1. Zr_Ga at the Pt(110)/β-Ga2O3(100) interface, impurity sheet density 1.89×10¹⁴ cm⁻²: HSE (remark: a lone dopant may differ; an idealized interface; the same calculation in r2SCAN failed its lab check on Si and Ge) n-type Schottky barrier ΦBn 1.02 eV, valence-band Schottky barrier 3.17 eV